α-cristobalite SiO2(101) with 4.9 single silanols per nm², band of the O-H stretch of weakly hydrogen-bonded OH bonded to Si (3 modes per cell) at the reacting site after the step O-SiMe3* + Al2Me6 → O-Al2Me5* + SiMe4 (earlier: SiMe3(NMe2) binds at O-H and loses NMe2 as HNMe2), 1.6 nm² cell | PBEsol (remark: not checked against measurements; the product may have lower forms; rough, from few k-points) | integrated IR absorption intensity per cell, summed over both in-plane polarisations: 1700 km/mol